Computed values

CoEuP in P63/mmc, No. 194 was studied in r2SCAN, where its volume equals 18.4 Å³/atom.
Within r2SCAN, GeSb7 in Pm is found to have an E_f of 0.05 eV atom⁻¹.
Within r2SCAN+U+rVV10, MnGa(AsF6)F6 in P1 is found to have an energy barrier for interlayer sliding of 0.85 meV/Å² and a sliding energy barrier (higher value if there are two interlayer gaps) of 0.88 meV/Å².
Within r2SCAN, ScCdCsSe3 in Cmcm, No. 63 is found to have a ρ of 4.86 g/cm^3, a decomposition energy (negative if stable) of 39 meV per atom and a cohesive energy of the solid of 3.70 eV atom⁻¹.
TcTh in Cmcm, No. 63 was studied in r2SCAN, where its bulk modulus B_0 equals 71 GPa.
Within r2SCAN, Ir9ThY2 in R-3m, No. 166 is found to have an E_f of -0.69 eV atom⁻¹.
Within HSE06, Y4As2Se3 in P-3m1, No. 164 is found to have a calculated minimum direct band gap of 2.00 eV and a calculated band gap in the presence of spin-orbit coupling of 1.08 eV.
Al2Co4CAs in P4mm, No. 99 was studied in r2SCAN (remark: the magnetic order is undecided), where its maximum atomic magnetic moment μ_max equals 0.70 μB, its saturation magnetisation μ_0M_s equals 0.16 T, its Fermi-level spin polarization magnitude equals 10 % and its E(lowest non-FM order) − E(FM) equals 1 meV per magnetic atom.
PdMg3 in P63/mmc, No. 194 was studied in r2SCAN, where its ρ equals 3.84 g/cm^3, its decomposition energy (negative if stable) equals 26 meV per atom, its cohesive energy of the solid equals 2.70 eV atom⁻¹ and its N(E_F) equals 0.46 per eV per atom.
SnCd8Mg7Si16P32 in P2, No. 3 was studied in r2SCAN, where its maximum eigenvalue of the hole effective-mass tensor equals 12.15 mₑ, its splitting between the top two valence bands at the VBM equals 1.45 eV, its smallest energy separation to the next band among states near the valence band maximum equals 1.32 eV and its energy separation between the VBM and the opposite-spin valence band edge equals 0.00 eV.
Zr8C7Te2 in P-3m1 was studied in r2SCAN, where its net magnetic moment μ equals 0.00 μ_B/atom.
HfNiLa2O6 (010) in P21/c, No. 14 (against: GaAs) was studied in band alignment (HSE06, as a correction to r2SCAN+U) (remark: about 1.1 eV less on a face of like energy), where its HSE06 valence band offset (hole barrier) from GaAs equals 1.23 eV and its limiting band-offset barrier for carriers from GaAs at the most stable face (HSE06) equals 1.23 eV.
Within r2SCAN+rVV10, Y4Ga2O9 in P21/c is found to have a ρ of 5.09 g/cm^3, a decomposition energy (negative if stable) of 39 meV per atom and a cohesive energy of the solid of 6.60 eV atom⁻¹.
Within PBEsol, NiYSi in I41md, No. 109 is found to have a net magnetic moment μ of 0.00 μ_B/atom.
Sc2CaTeO7 in Cmcm, No. 63 was studied in r2SCAN, where its net magnetic moment μ equals 0.00 μ_B/atom.
Ta3Al3Fe2Zn4N12 in Pc, No. 7 was studied in r2SCAN, where its volume equals 11.9 Å³/atom.
Ir4Rh in I4/m, No. 87 was studied in r2SCAN, where its volume equals 14.1 Å³/atom.
Within r2SCAN, ZrAgRbTeS2 in P21/m, No. 11 (elements: metals) (remark: another defect is cheaper) is found to have a formation energy of the most stable exchange antisite pair of 1.79 eV.
Within HSE06, BeAl2O4 in Pnma is found to have a calculated band gap of 8.33 eV. As measured, it has a band gap of 9.0 eV (approximate value).
NaTiVO4 in Pnma was studied in HSE06, where its calculated band gap equals 2.10 eV.
Within r2SCAN, the neutral point defect V_O in MgAcSrAsO6 in P4/nmm, No. 129 (O-rich) is found to have an E_form of 4.49 eV.
Within r2SCAN, ordered CuGa0.5Al0.5O2 in R-3m, No. 166 is found to have a net magnetic moment μ of 0.00 μ_B/atom.
Within HSE06, GaIn2Te3 in C2/m, No. 12 is found to have an E_f of -0.44 eV atom⁻¹.
Zr6K2C3O6 (0001) in P-31m, No. 162 was studied in r2SCAN, where its surface energy equals 0.40 J/m^2.
Within r2SCAN+rVV10, Sn3Li2O7 in Pnma, No. 62 is found to have a ρ of 5.42 g/cm^3, a decomposition energy (negative if stable) of 113 meV per atom and a cohesive energy of the solid of 4.72 eV atom⁻¹.
Within a fit to the RPA's screening (on r2SCAN's bands), Be2Cu3B3Te8 in Pc, No. 7 is found to have a screening parameter μ of 1.24 Å⁻¹.
Within HSE06, Cu2Al2W3MoO16 in P1 is found to have an E_f of -2.05 eV atom⁻¹.
Within r2SCAN, the (31-1) surface of Mg6AgGa3 in P21/m is found to have a WF of 3.82 eV.
Within r2SCAN, Ba5Ta4O14 in C2/m is found to have a rigidity modulus of 55 GPa and a Young's modulus E of 145 GPa.
Al9Ir2Cs in P6/mmm, No. 191 was studied in r2SCAN, where its net magnetic moment μ equals 0.00 μ_B/atom.
Sc14K4Se21 (001) in C2/m, No. 12 was studied in LDA, where its WF equals 1.56 eV.
Hf2ScN (0001) in P-3m1, No. 164 was studied in r2SCAN, where its surface energy equals 1.77 J/m^2.